an isolated pair of neutral As and Te atoms, lowest electronic state found, relative to the separate atoms by scalar-relativistic MP2 (remark: not checked against measurements) → V(r = 1.4 Å) 35.40 eV, V(r = 1.5 Å) 22.47 eV, V(r = 1.6 Å) 13.56 eV, V(r = 1.8 Å) 3.369 eV, V(r = 2 Å) -1.002 eV, V(r = 2.2 Å) -2.511 eV
polar o-ZrO$_2$ with 6.25% of the cations replaced by Ti, mechanically free, single SQS configuration Zr$_{30}$Ti$_2$O$_{64}$, uniform polarization flip, spacer layers turn polar and polar layers turn into spacers by DFT-r2SCAN (remark: not checked against measurements) → energy of the switched state relative to the initial state, with the dopant sites unchanged 0.0 meV per formula unit, half the switched polarization along c 48.9 μC cm⁻²
GaN, hydrogen interstitial complexed with a gallium vacancy, charge +1, spin 3/2, about Cs symmetry, nucleus: Ga with 4 N at 1.93 to 1.95 Å, 1.94 Å from the atom with the most spin, mean of 2 alike by DFT-HSE06 (remark: a state with opposed spins is lower; the ground state is unsure; the isotropic part lacks core polarization) → ⁶⁹Ga A-tensor eigenvalue of least magnitude -33.2 MHz, intermediate-magnitude principal value of the ⁶⁹Ga hyperfine tensor -33.7 MHz, ⁶⁹Ga A-tensor eigenvalue of largest magnitude -34.4 MHz
e + PI$_2$ → I + PI+ + 2e (dissociative ionization, gas phase) by PBE0-D3(BJ)//ωB97X-D3(BJ) (remark: not checked against measurements) → reaction threshold energy from thermochemistry at 0 K 10.82 eV